Calculated properties

Compound	Symmetry	Method	Result
NiBiAs	P2_1/c, monoclinic	r2SCAN meta-GGA	imaginary part of the dielectric constant due to interband transitions at 0.5 eV 63; imaginary part of the dielectric constant due to interband transitions at 0.75 eV 49; imaginary part of the dielectric constant due to interband transitions at 1 eV 34; imaginary part of the dielectric constant due to interband transitions at 1.25 eV 31; imaginary part of the dielectric constant due to interband transitions at 1.5 eV 32; imaginary part of the dielectric constant due to interband transitions at 2 eV 32
ScZrPd14	P4/mmm, tetragonal	r2SCAN meta-GGA	imaginary part of the dielectric constant due to interband transitions at 3 eV 15; imaginary part of the dielectric constant due to interband transitions at 5 eV 6.4
InSn2	I4/mmm, tetragonal	r2SCAN meta-GGA	imaginary part of the dielectric constant due to interband transitions at 3 eV 7.3; imaginary part of the dielectric constant due to interband transitions at 5 eV 1.3
ZnIn5S8	F-43m	r2SCAN meta-GGA	imaginary part of the dielectric constant due to interband transitions at 0.5 eV 5.9; imaginary part of the dielectric constant due to interband transitions at 0.75 eV 0.23; imaginary part of the dielectric constant due to interband transitions at 1 eV 0.23; imaginary part of the dielectric constant due to interband transitions at 1.25 eV 0.00; imaginary part of the dielectric constant due to interband transitions at 1.5 eV 0.00; imaginary part of the dielectric constant due to interband transitions at 2 eV 0.19
HfTaC2	P4/mmm	r2SCAN meta-GGA	imaginary part of the dielectric constant due to interband transitions at 0.5 eV 12; imaginary part of the dielectric constant due to interband transitions at 0.75 eV 10; imaginary part of the dielectric constant due to interband transitions at 1 eV 7.1; imaginary part of the dielectric constant due to interband transitions at 1.25 eV 5.8; imaginary part of the dielectric constant due to interband transitions at 1.5 eV 4.9; imaginary part of the dielectric constant due to interband transitions at 2 eV 4.8
SrNiIr2Ga4	R-3m, rhombohedral	r2SCAN meta-GGA	imaginary part of the dielectric constant due to interband transitions at 3 eV 9.0; imaginary part of the dielectric constant due to interband transitions at 5 eV 5.5
Mg2Pd3Cu3	Pmmm, orthorhombic	r2SCAN meta-GGA	imaginary part of the dielectric constant due to interband transitions at 3 eV 8.9; imaginary part of the dielectric constant due to interband transitions at 5 eV 5.5
Rh2Ta9S6	P-62m, hexagonal	r2SCAN meta-GGA	imaginary part of the dielectric constant due to interband transitions at 3 eV 15; imaginary part of the dielectric constant due to interband transitions at 5 eV 10
MnPt6Zn	P4/mmm	r2SCAN meta-GGA	imaginary part of the dielectric constant due to interband transitions at 3 eV 14; imaginary part of the dielectric constant due to interband transitions at 5 eV 4.9
PdPt5	Cmmm, orthorhombic	r2SCAN meta-GGA	imaginary part of the dielectric constant due to interband transitions at 3 eV 8.4; imaginary part of the dielectric constant due to interband transitions at 5 eV 4.8
Zr3Co2RuGa3	P-62m	r2SCAN meta-GGA	imaginary part of the dielectric constant due to interband transitions at 0.5 eV 62; imaginary part of the dielectric constant due to interband transitions at 0.75 eV 32; imaginary part of the dielectric constant due to interband transitions at 1 eV 20; imaginary part of the dielectric constant due to interband transitions at 1.25 eV 21; imaginary part of the dielectric constant due to interband transitions at 1.5 eV 19; imaginary part of the dielectric constant due to interband transitions at 2 eV 25
TiIr2Ga2	Pmmn, orthorhombic	r2SCAN meta-GGA	imaginary part of the dielectric constant due to interband transitions at 3 eV 18; imaginary part of the dielectric constant due to interband transitions at 5 eV 10
CaAg2Ge	Cm	r2SCAN meta-GGA	imaginary part of the dielectric constant due to interband transitions at 3 eV 13; imaginary part of the dielectric constant due to interband transitions at 5 eV 4.6
NaEuPt2P2	P6_3/mmc, hexagonal	r2SCAN meta-GGA	imaginary part of the dielectric constant due to interband transitions at 0.5 eV 41; imaginary part of the dielectric constant due to interband transitions at 0.75 eV 38; imaginary part of the dielectric constant due to interband transitions at 1 eV 18; imaginary part of the dielectric constant due to interband transitions at 1.25 eV 12; imaginary part of the dielectric constant due to interband transitions at 1.5 eV 13; imaginary part of the dielectric constant due to interband transitions at 2 eV 11
PdAg2Au6	C2/m, monoclinic	r2SCAN meta-GGA	imaginary part of the dielectric constant due to interband transitions at 3 eV 7.8; imaginary part of the dielectric constant due to interband transitions at 5 eV 5.1
Mg2PtAg	Fm-3m, cubic	r2SCAN meta-GGA	imaginary part of the dielectric constant due to interband transitions at 3 eV 6.6; imaginary part of the dielectric constant due to interband transitions at 5 eV 2.4
rocksalt AgF	Fm-3m, cubic	r2SCAN meta-GGA	imaginary part of the dielectric constant due to interband transitions at 0.5 eV 0.00; imaginary part of the dielectric constant due to interband transitions at 0.75 eV 0.00; imaginary part of the dielectric constant due to interband transitions at 1 eV 0.00; imaginary part of the dielectric constant due to interband transitions at 1.25 eV 0.00; imaginary part of the dielectric constant due to interband transitions at 1.5 eV 0.31; imaginary part of the dielectric constant due to interband transitions at 2 eV 1.8
YGaAl4	Immm, orthorhombic	r2SCAN meta-GGA	imaginary part of the dielectric constant due to interband transitions at 0.5 eV 101; imaginary part of the dielectric constant due to interband transitions at 0.75 eV 74; imaginary part of the dielectric constant due to interband transitions at 1 eV 61; imaginary part of the dielectric constant due to interband transitions at 1.25 eV 49; imaginary part of the dielectric constant due to interband transitions at 1.5 eV 41; imaginary part of the dielectric constant due to interband transitions at 2 eV 32
Sc2Ni2Zn3	C2/m, monoclinic	r2SCAN meta-GGA	imaginary part of the dielectric constant due to interband transitions at 3 eV 13; imaginary part of the dielectric constant due to interband transitions at 5 eV 6.9
CeRh2Sn	Amm2, orthorhombic	r2SCAN meta-GGA	imaginary part of the dielectric constant due to interband transitions at 0.5 eV 21; imaginary part of the dielectric constant due to interband transitions at 0.75 eV 29; imaginary part of the dielectric constant due to interband transitions at 1 eV 39; imaginary part of the dielectric constant due to interband transitions at 1.25 eV 33; imaginary part of the dielectric constant due to interband transitions at 1.5 eV 27; imaginary part of the dielectric constant due to interband transitions at 2 eV 30
Sc2GeTe	R-3m, rhombohedral	r2SCAN meta-GGA	imaginary part of the dielectric constant due to interband transitions at 0.5 eV 3.8; imaginary part of the dielectric constant due to interband transitions at 0.75 eV 7.3; imaginary part of the dielectric constant due to interband transitions at 1 eV 14; imaginary part of the dielectric constant due to interband transitions at 1.25 eV 19; imaginary part of the dielectric constant due to interband transitions at 1.5 eV 19; imaginary part of the dielectric constant due to interband transitions at 2 eV 14
Ba2NiAgN	P4/mmm, tetragonal	r2SCAN meta-GGA	imaginary part of the dielectric constant due to interband transitions at 3 eV 7.9; imaginary part of the dielectric constant due to interband transitions at 5 eV 2.8
ScMgRh4Ga2	P4/mmm, tetragonal	r2SCAN meta-GGA	imaginary part of the dielectric constant due to interband transitions at 3 eV 14; imaginary part of the dielectric constant due to interband transitions at 5 eV 11
RuIr2	Immm, orthorhombic	r2SCAN meta-GGA	imaginary part of the dielectric constant due to interband transitions at 0.5 eV 99; imaginary part of the dielectric constant due to interband transitions at 0.75 eV 54; imaginary part of the dielectric constant due to interband transitions at 1 eV 52; imaginary part of the dielectric constant due to interband transitions at 1.25 eV 46; imaginary part of the dielectric constant due to interband transitions at 1.5 eV 45; imaginary part of the dielectric constant due to interband transitions at 2 eV 41